Calculated properties

According to LDA, a (110)-oriented tetragonal AlMn surface (P4/mmm) (t_film = 11.6 Å) has a work function of 4.7 eV. At the LDA level, a (0001)-oriented hexagonal InMo3Te3 surface (P6_3/m) (t_film = 4.6 Å) shows a work function of 4.8 eV.